Simulation summary

r²SCAN predicts that hexagonal HfNiP in P-6m2 has a crystallographic density D<sub>x</sub> of 10.36 g/cm3, an E<sub>coh</sub> of 5.96 eV per atom and a DOS at the Fermi level of 0.542 per eV per atom. optB88-vdW gives WMo2Te6 in P-6m2 a magnetization M of 0.00 μB/atom. r²SCAN predicts that hexagonal LiPtH in P-6m2 has a magnetization M of 0.00 μB/atom. r²SCAN predicts that hexagonal Zr<sub>5</sub>PdBi<sub>3</sub> in P6<sub>3</sub>/mcm has a ΔH<sub>f</sub> of -0.55 eV per atom. r2SCAN+rVV10, for one domain at 0 K predicts that monoclinic BaZn<sub>2</sub>Cl<sub>6</sub> in P2 has a magnitude of d<sub>33</sub> along [001] of 0.0 pC/N. GGA-PBEsol gives orthorhombic BaPb in Cmcm a λ⟨ω²⟩ of 14 meV² and a logarithmically averaged phonon energy ħω_log of 6.6 meV. r²SCAN gives Y2Cd17 in R-3m (no spin) an atomic volume of 22.2 Å^3/atom. HSE06, changed by as much as spin-orbit coupling changes PBE's gives rhombohedral Cs<sub>2</sub>BiReO<sub>6</sub> in R3m (gap: HSE06, wavelength: 589, thickness: 500) a calculated band-gap energy (incl. SOC) of 3.77 eV. r2SCAN with spin-orbit coupling predicts that rhombohedral BiNbHTe in R3m has an average spin splitting at the Fermi level (r2SCAN) of 153 meV. r²SCAN gives monoclinic V<sub>5</sub>Pt in C2/m a crystallographic density D<sub>x</sub> of 9.29 g/cm3, an E<sub>coh</sub> of 5.14 eV per atom and a DOS at the Fermi level of 0.65 per eV per atom. r2SCAN's bands with HSE06's correction to the gap (with spin-orbit coupling) predicts that monoclinic Fe<sub>3</sub>Se<sub>2</sub>S<sub>4</sub> in P2<sub>1</sub>/c (temperature: 600, doping: 21) has a calculated E<sub>g</sub> with SOC (negative values indicate band overlap) of 1.97 eV. r²SCAN gives rhombohedral PbPo<sub>6</sub>Te<sub>2</sub> in R-3 a crystallographic density D<sub>x</sub> of 8.78 g/cm3, an E<sub>compound</sub> − E<sub>competing</sub> phases of 111 meV per atom, an E<sub>coh</sub> of 2.29 eV per atom and a DOS at the Fermi level of 0.55 per eV per atom. r²SCAN gives triclinic In<sub>3</sub>Sn<sub>4</sub>P<sub>3</sub>S<sub>4</sub> in P1 a high-frequency dielectric constant of 11.83. a calculation of effective masses (r2SCAN on HSE06+D3's structure, without spin-orbit coupling) gives monoclinic AgAuCl<sub>4</sub> in C2/c an effective hole mass m<sub>h</sub>* along the direction of smallest mass of 1.11 m_e, a maximum eigenvalue of the hole effective-mass tensor of 3.57 m_e, a VB1–VB2 splitting at the VBM of 0.23 eV, a closest approach in energy of the next band to the lowest conduction band in the vicinity of the CBM of 0.25 eV and a smallest separation ΔE<sub>min</sub> to the next band for near-edge hole states of 0.13 eV. r²SCAN gives cubic Ra<sub>2</sub>YPaO<sub>6</sub> in Fm-3m an atomic volume of 17.4 Å^3/atom. r²SCAN predicts that cubic LuAgCdIn in F-43m has a magnetization M of 0.00 μB/atom.